At the ωB97X-D3(BJ) level, the gas-phase abstraction SiCl4 + GeH3 → SiCl3 + GeH3Cl shows a reaction entropy at 298 K and 1 bar of 22.6 J/(mol K) and a zero-point contribution to the reaction enthalpy of 5.8 kJ/mol.
According to HSE06, substitutional germanium next to substitutional tellurium (Ge_Si–Te_Si) in Si (charge +1, spin 1/2, about C3v symmetry, nucleus: Si with 4 Si at 2.36 Å, 4.47 Å from the atom with the most spin, mean of 3 alike) (remark: probably depends on the cell's size; sensitive to the k-mesh; the isotropic part lacks core polarization) has a principal ²⁹Si hyperfine value (smallest in size) of -15.0 MHz, a principal ²⁹Si hyperfine value (middle in size) of -15.3 MHz and a principal ²⁹Si hyperfine value (largest in size) of -15.4 MHz.
At the r2SCAN level, an O atom (bonded to 4 In; 2.96 Å from the defect) at an O vacancy with one H 3.1 Å away (charge -1; as H on metal; the missing O was bonded to 3 In; the metals nearest to the vacant site are In at 1.5 Å, In at 2.1 Å, In at 2.4 Å, Zn at 2.4 Å and In at 3.6 Å) in amorphous In-Zn oxide (In:Zn = 2:1) (remark: not checked against measurements; a learned potential made the glass; it may ionize in a larger cell; metals trap two of the electrons, and in HSE06 such forms are almost never as stable as charge +1; includes a lasting rearrangement of the glass; without the cell's charged background, about 0.2 eV higher per unit of positive charge; with the core hole its sign may differ) shows an initial-state O 1s binding-energy shift (relative to its element's mean in the defect-free film) of 0.77 eV and an initial-state O 1s binding-energy shift (relative to the same atom without the defect) of 0.08 eV.
At the DD-r2SCAN level, a boron substitutional on silicon next to a carbon-on-silicon antisite (B_Si–C_Si) in 4H-SiC (P6_3mc, No. 186) (lowest formation energy configuration for each q) (remark: the pair may not be bound; its two charges lie on unlike sites or axes; not checked against measurements) shows a transition level above valence band (0/-1) of 1.07 eV, a pressure coefficient of the transition level's height above the valence band (0/-1) of -16 meV/GPa and a pressure coefficient of the transition level's depth below the conduction band (0/-1) of 19 meV/GPa.
At the r2SCAN+rVV10//rev-vdW-DF2 level, Hf(N(CH3)2)3(NH3)(ads) → Hf(N(CH3)2)3(ads) + NH3(ads) on the Hf/N-terminated HfN(100) surface (remark: this method puts whole depositions too far uphill) shows a reaction energy (each species adsorbed separately) of -0.58 eV.
At the r2SCAN level, Na on Al's site at the threading edge (a-type) dislocation in AlN (P63mc) (Burgers vector 1/3⟨11-20⟩, line along [0001], glide plane (1-100), core structure: 4 ring, one defect per 10.0 Å of line) shows a distance from Na to its nearest atom (at the core, charge -2) of 2.35 Å, a Löwdin charge of Na (at the core, charge -2) of 0.82 e, a distance of its best site from the core's centre (charge -2) of 0.5 Å and an excess Voronoi volume of its best site in the clean core (charge -2) of 8.5 %.
According to rev-vdW-DF2, AlI3 on γ-TiAl(110), Al-terminated, precovered with Br (7.3 nm⁻²) (in-plane cell area 1.37 nm²) (remark: the surface itself rearranges; an adsorbed state may be short-lived; it may split as it lands; the layer has a lower arrangement that the search missed; may include a further rebuilding of the surface) has a shortest bond from adsorbate I to surface Al of 2.81 Å and a longest Al-I bond length within the adsorbate of 2.68 Å.
According to PBEsol on r2SCAN geometries, germanium diffusion by exchange with a vacancy in MoC (P-6m2, No. 187) (substitutional on the C site, paired with a C vacancy, chemical potentials limited by the elemental phases or spontaneous vacancy formation, competing compounds neglected) (remark: the same calculation in r2SCAN missed its lab check; diffusion in real samples may be far faster) has an activation energy of diffusion with equilibrium vacancies (Mo-rich) of 4.17 eV and an activation energy of diffusion with equilibrium vacancies (C-rich) of 4.62 eV.
According to r2SCAN, a gold substitutional on germanium (Au_Ge) in rutile GeO2 (P4_2/mnm, No. 136) (lowest formation energy configuration for each q) (remark: the supercell may bias an open shell's anisotropy; not checked against measurements) has a slope of the formation energy with tensile biaxial strain in the (001) plane (charge -1, Fermi level at the valence band top) of -187 meV/% and a slope of the formation energy with tensile strain under uniaxial stress along [100] (charge -1, Fermi level at the valence band top) of -50 meV/%.
According to HSE06 on r2SCAN geometries, an O atom (neighbours Zn at 1.88 Å (which has 3 O), Zn at 1.98 Å (4 O), Zn at 2.07 Å (4 O), In at 2.17 Å (6 O); 3.48 Å from the defect) at an O vacancy with one H 4.3 Å away (charge -1; as H on metal; the missing O was bonded to 2 In and 2 Zn; the metals nearest to the vacant site are In at 1.7 Å, Zn at 1.9 Å, Zn at 2.0 Å, Zn at 2.6 Å and Zn at 3.3 Å) in amorphous mixed oxide of indium, gallium and zinc in the atomic proportions 1:1:2 (remark: such values missed their lab check; a learned potential made the glass; it may ionize in a larger cell; metals trap two of the electrons, and in HSE06 such forms are almost never as stable as charge +1; includes a lasting rearrangement of the glass) has a quadrupole coupling C_Q of ¹⁷O of 2.06 MHz and a field-gradient asymmetry η of 0.47.
According to RPBE at r2SCAN's lattice, N on O's site next to Y on Al's site in α-Al2O3 (R-3c) (charge +1, C1 symmetry, atom: the defect's N, with 1 O, 3 Al and 1 Y as neighbours) has a single-atom (Einstein) wavenumber (stiffest axis, with all other atoms held) of 733 cm-1.
According to PBEsol, In migration by the vacancy mechanism in Au (Fm-3m) (path: the lowest for long-range travel, on Au's site, paired with a vacancy of Au) (remark: a rival form or path lies close; this method missed its lab check) has a lowest principal value of the saddle's elastic dipole less the ground state's orientation average (positive if it expands the crystal) of 0.9 eV, a middle principal value of the saddle's elastic dipole less the ground state's orientation average (positive if it expands the crystal) of 1.5 eV and a highest principal value of the saddle's elastic dipole less the ground state's orientation average (positive if it expands the crystal) of 6.9 eV.